Computed values

With rev-vdW-DF2//r2SCAN+rVV10, we obtain for the reaction Si* + NbF5(g) → [1 Nb in Si's place, with 1 F adsorbed]* + SiF4(g) at a top Si atom (originally bonded to 4 O) on a-SiO$_{2}$ with free OH at 1.4 per nm² (1.45 nm² cell) (remark: not checked against measurements; a state may be metastable; another Si also takes a fifth neighbour, which the equation doesn't show; one patch of a glass that a learned potential made; the site is in a strained three-membered ring; the surface is metastable, as it has a lower form) a reaction energy of the conversion of -1.01 eV.

Calculations on the reaction Ti* + SnCl4(g) → [1 Sn in Ti's place]* + TiCl4(g) at a top Ti atom (originally bonded to 5 O) on bare TiO$_{2}$ anatase (101) (1.55 nm² cell) with ωB97M-V//r2SCAN+rVV10 (remark: not checked against measurements) yield a reaction energy of the conversion of 1.82 eV.

With RPBE//r2SCAN+rVV10, we obtain for the reaction Co* + TaCl5(g) → [1 Ta in Co's place, with 3 Cl adsorbed]* + CoCl2(g) at a top Co atom (originally bonded to 5 O) on bare CoO(100) (1.42 nm² cell) (remark: not checked against measurements; a structure isn't fully relaxed) a reaction energy of the conversion of -2.07 eV.